* a-InGaZnO (In:Ga:Zn = 4:2:3), Ga atom (bonded to 4 O at 1.83 to 1.89 Å), defect-free, quenched sample 2: LAK on r2SCAN geometries (remark: such values missed their lab check; a learned potential made the glass) ⁷¹Ga quadrupole coupling C_Q (eQV_zz/h) -15.5 MHz
* amorphous In-Ga-Zn oxide (In:Ga:Zn = 10:1:1), O atom (bonded to 3 In and 1 Zn; to 3 In without the defect; 2.09 Å from the defect) at an O vacancy holding two H (charge 0; as two H on metals; the missing O was bonded to 3 In and 1 Zn; nearest metals In at 2.1 Å, In at 2.2 Å, Zn at 2.3 Å, In at 3.1 Å and In at 3.2 Å): HSE06 on r2SCAN geometries (remark: such values missed their lab check; a learned potential made the glass) ¹⁷O quadrupolar coupling constant C_Q 2.29 MHz
* HfSiO4 (amorphous), reaction Hf-O + H2O → Hf-OH + H-O of one molecule with one Hf-O bond, at one 1.98 Å bond picked as typical, with the attacked Hf bonded to 6 O, and the leaving O to 1 Si and 1 Hf at an angle of 134° to the bond: PBE0-D3(BJ) on r2SCAN+rVV10 geometries (remark: barely checked against measurements; a learned potential made the glass; other bonds change too; probably about 0.2 eV too low, to judge by coupled cluster on molecules; the search is unsure in glasses with a metal; the attacked bond doesn't fully break) saddle-point energy (isolated molecule + pristine glass taken as zero) 0.60 eV
* gaseous Lu(OH)2⁻, singlet, anion of: dihydroxolutetium: ωB97X-D3(BJ) zero-point energy 0.615 eV, lowest harmonic vibrational wavenumber 88 cm-1, ω_max (harmonic) 4016 cm-1
* W(110) (clean surface), tetrakis(ethylmethylamido)hafnium adsorbed on a full inhibitor layer of acetic acid (bound by AcOH → C2H3O2* + ½ H2; 7.4 per nm²), less one molecule per cell,, 1.48 nm² cell, gas at 10 Pa: transition-state theory on r2SCAN+rVV10 (remark: not checked against measurements; with estimated vibrations) log10 θeq of the intact molecule at 250 °C, neglecting reactions -11.7
* OH on the bare MgO(100) surface, coverage 0.71 per nm², intact: r2SCAN+rVV10 Bader charge on the adsorbate (net, positive for electron loss) -0.49 e, vacuum level shift ΔE_vac due to adsorption 0.03 eV, modulus of the adsorbate's Hirshfeld-projected spin magnetic moment 0.48 μ_B
* bare Mo(110), C atom (bonded to 3 H and C) of intact adsorbed RuCpEt(CO)2, coverage 0.89 per nm²: r2SCAN+rVV10 distance from C to its nearest bonded H neighbour 1.09 Å, d_max(C–H) 1.10 Å, d(C–C) 1.52 Å, Δz above the uppermost heavy atom of the adsorbate-free surface 3.5 Å
* H_ad on the Al/Sc-terminated (111) facet of Al3Sc: RPBE//rev-vdW-DF2 (remark: the same calculation in rev-vdW-DF2 missed its lab check) formation energy relative to H2(g) -0.30 eV